orthorhombic intermetallic VCr (Imma, No. 74), (001) slab, d$_{slab}$ = 8.3 Å | PBEsol | WF 5.0 eV
orthorhombic NiGe (Pnma, No. 62), (110) slab, d$_{slab}$ = 5.8 Å | PBEsol | WF 4.6 eV
monoclinic intermetallic Rh$_{4}$Co (C2/m, No. 12), (100) slab, d$_{slab}$ = 11.4 Å | PBEsol | WF 5.0 eV
Sr2CuO2ClI (I4mm), (100) surface, 7.9 Å film | BEEF-vdW | WF 4.7 eV
Ti2Pd3 (Cmcm), (110) surface, 13.3 Å film | HSE06 | WF 3.9 eV
hexagonal scandium sulfide ScS (P6$_{3}$/mmc, No. 194), (10$\bar{1}$0) slab, d$_{slab}$ = 12.3 Å | SCAN+rVV10 | WF 3.7 eV
BaCaIrGa (R3m), (11-20) surface, 8.6 Å film | SOGGA | WF 2.8 eV
Mn2Fe3Al4 (P-3m1), (10-10) surface, 14.1 Å film | PBEsol | WF 4.2 eV
orthorhombic intermetallic CaAg$_{2}$Ga (Pnma, No. 62), (100) slab, d$_{slab}$ = 3.9 Å | PBEsol | WF 2.9 eV
hexagonal Nb$_{2}$CSi (P6$_{3}$/mmc, No. 194), (11$\bar{2}$0) slab, d$_{slab}$ = 8.0 Å | r2SCAN | WF 3.9 eV
hexagonal HfPo (P6$_{3}$/mmc, No. 194), (11$\bar{2}$0) slab, d$_{slab}$ = 9.3 Å | r²SCAN+SOC | WF 3.6 eV
RhAg2F8 (C2/m), (100) surface, 4.8 Å film | PBEsol | WF 7.1 eV
intermetallic Sc$_{3}$Zr$_{2}$Co$_{2}$, slab model of the (001) surface, approximately 15 Å thick, indexed in the ordered unit cell, with Lu on the outermost Sc sites | LDA+SOC | WF 2.9 eV
Rh2CoSe6 (C2/m), (110) surface, 3.6 Å film | HSE06 | WF 4.9 eV
orthorhombic intermetallic Ni$_{5}$Al (Pmmn, No. 59), (001) slab, d$_{slab}$ = 9.9 Å | PBEsol | WF 4.4 eV
orthorhombic tungsten silicide W$_{2}$Si (Fddd, No. 70), (010) slab, d$_{slab}$ = 4.2 Å | N12 | WF 4.0 eV
monoclinic lanthanum scandium nickel sulfide LaScNiS$_{3}$ (P2$_{1}$/m, No. 11), (010) slab, d$_{slab}$ = 9.3 Å | r²SCAN+rVV10 | WF 4.2 eV
tetragonal calcium silver gallium sulfide CaAg$_{2}$GaS$_{4}$ (I$\bar{4}$2m, No. 121), (100) slab, d$_{slab}$ = 13.6 Å | HSE06 | WF 6.7 eV
rhombohedral vanadium molybdenum carbide VMo$_{2}$C$_{2}$ (R$\bar{3}$m, No. 166), (11$\bar{2}$0) slab, d$_{slab}$ = 8.9 Å | HSE06 | WF 4.1 eV
orthorhombic strontium tin sulfide SrSnS$_{2}$ (Pmn2$_{1}$, No. 31), (100) slab, d$_{slab}$ = 6.2 Å | HSE06 | WF 3.3 eV
tetragonal intermetallic MgZrAg (P4/nmm, No. 129), (100) slab, d$_{slab}$ = 11.5 Å | optB88-vdW | WF 3.1 eV
monoclinic calcium manganese phosphide Ca$_{5}$MnP$_{4}$ (Cm, No. 8), (010) slab, d$_{slab}$ = 6.1 Å | r2SCAN (remark: not the ground state) | WF 3.3 eV
Ag5Cu4 (I4/mmm), (101) surface, 11.3 Å film | BEEF-vdW | WF 4.4 eV
tetragonal intermetallic WMo$_{2}$Co$_{2}$ (I4mm, No. 107), (110) slab, d$_{slab}$ = 10.9 Å | N12 (remark: doubtful) | WF 4.5 eV